When unstrained BeSe (sphalerite, F-43m) is measured, a = 5.139 Å (298 K) and the density is 4.315 g/cm³. Calculations on zinc blende BeSe (uniaxial strain ∥ [111]: -1.5%) with GGA-PBEsol yield a lattice constant a of 5.118 Å, a density of 4.360 g/cm³, a mean distance to the nearest neighbour of 2.203 Å, a shortest distance from Be to its first shell of neighbours of 2.203 Å, a longest distance from Be to its first shell of neighbours of 2.221 Å and a mean transverse strain of 0.267 %.